[r²SCAN on HSE06 geometries] diamond cubic silicon in Fd-3m, substitutional nickel dopant (Ni_{Si}), charge +1, spin 1/2, about C3v symmetry, nucleus: Si with 4 Si at 2.35 to 2.37 Å, 3.92 Å from the atom with the most spin, mean of 3 alike (remark: sensitive to the k-mesh; the isotropic part lacks core polarization): ²⁹Si isotropic hyperfine coupling constant = -21.1 MHz, ²⁹Si anisotropic hyperfine parameter b (with A∥ = a + 2b) = -4.92 MHz